DFT-PBE predicts that Ca3NiGa3Ge2 in P-62m has a cell volume per atom of 20.2 Å^3/atom. DFT-HSE06 predicts that RbTlCr2O8 in C2/m has a computed Eg of 3.22 eV. DFT-r2SCAN gives LuMgPd in P-62m a ⟨σ_abs⟩/V over the 700–1350 nm band for a small sphere in H₂O of 4.5 μm² per μm³ and a ⟨σ_abs⟩/V over the 400–700 nm band for a small sphere in H₂O of 28.8 μm² per μm³. r2SCAN, from the optical spectrum gives BaGe4 in I4/mmm a Drude plasma energy ħω_p of 5.93 eV. DFT-HSE06 gives antifluorite Mg2Ge a computed Eg of 0.52 eV. Experiment gives it a band gap of 0.57 eV (CaF2 type, indirect, optical). DFT-r2SCAN predicts that RbLuSn2O6 in C2/m has an ε∞ (r2SCAN) of 3.33. r2SCAN+rVV10 predicts that Li3PH(BH4) in P1 has a net magnetic moment μ of 0.00 Bohr magnetons per atom. r2SCAN with independent particles and G0W0's gap, at long wavelengths gives Ba2TiSnO6 in Amm2 an IPA birefringence Δn(0) in the static limit of 0.039 and a static refractive index in the independent-particle approximation of 2.05. DFT-PBEsol gives PaRhGa2 in Cmcm a phonon-limited resistivity along the most conductive direction at 300 K of 34.09 micro-ohm cm, an electrical resistivity anisotropy ratio (max/min) of 2.49, a Ziman resistivity ρe-ph at T = 77 K of 9.46 micro-ohm cm, a phonon-limited temperature coefficient of resistivity α (300 K) of 0.35 % per K, a τ_Drude(300 K) of 28.4 fs and a DFT-PBEsol intraband plasma frequency of 1.84 eV. r2SCAN+D4 gives AlSCl7 in R3m a net magnetic moment μ of 0.00 Bohr magnetons per atom. DFT-r2SCAN predicts that Bi2SiO5 in Cmcm has a mh* along the heaviest direction of 4.86 m0, a splitting between the top two valence bands at the VBM of 0.65 eV, a closest approach in energy of the next band to the lowest conduction band in the vicinity of the CBM of 0.93 eV and a smallest energy separation to the next band among states near the valence band maximum of 0.38 eV. r2SCAN, for one domain at 0 K predicts that Ba3WO5Cl2 in Imm2 has an unsigned longitudinal piezoelectric modulus d in the c direction of 38.2 pC/N. r2SCAN+rVV10 gives Li2BC in R3m a transparency bandwidth above the lowest plasmon energy of 0.37 eV, a hyperbolic window width ΔE of 1.32 eV, a CIE 1976 a,b chroma of 68, a CIELAB lightness of 82, a redness (a*) of -14 and a b* component in CIE L*a*b* color space of 67. DFT-r2SCAN predicts that LiMgNb3O9 in P3c1 has a formation enthalpy of -2.87 eV atom⁻¹. r2SCAN, of the electrons alone, at long wavelengths predicts that Hg2WTe2O8 in P-1 has an index of refraction (n) of 2.043 and a linear birefringence of 0.425. HSE06, on the structure from r2SCAN+rVV10 gives K2TiS3 in C2/c a HSE06 electronic dielectric constant of 4.49. linear response in r2SCAN predicts that BeAl3 in Pm-3m has an EPC constant λ of 0.60. time-dependent LDA predicts that Ba3Al4Si in P63mc has a main EELS peak energy (TDDFT) of 11.3 eV. r2SCAN+rVV10 gives K2MgPb in Cmcm a net magnetic moment μ of 0.00 Bohr magnetons per atom. DFT-r2SCAN gives antiperovskite Nd3InC a G of 50 GPa and an elastic modulus of 120 GPa. DFT-r2SCAN gives La3Pt4Ge16 in I4/mmm a net magnetic moment μ of 0.00 Bohr magnetons per atom. DFT-r2SCAN predicts that Hg2MoO4·H2O in P1 has a density of 5.58 g/cm3, a decomposition energy (negative if stable) of 37 meV/atom and an atomisation energy per atom of 3.78 eV atom⁻¹. DFT-r2SCAN gives TaWTe4 in P-6m2 a hyperbolic window width ΔE of 0.11 eV, a CIE 1976 a,b chroma of 1, a CIELAB lightness of 70, a redness (a*) of 0.00, a b* component in CIE L*a*b* color space of -1 and a minimum plasma energy over polarizations of 0.46 eV. PBEsol, harmonic gives AcRhIn5 in P4/mmm (element: In) a lowest non-acoustic phonon frequency at Γ using the PBEsol functional (negative values denote imaginary modes) of 58 cm-1, a PBEsol maximum zone-center phonon frequency without the nonanalytic term of 173 cm-1, a minimum phonon wavenumber over wave vectors that double the unit cell (DFT-PBEsol, negative when imaginary) of 25 cm-1, a most negative phonon frequency (PBEsol, 0 if no imaginary modes) of 0 cm-1, a maximum lattice vibrational frequency at the PBEsol level of 176 cm-1 and a centroid of the PBEsol phonon density of states of 103 cm-1.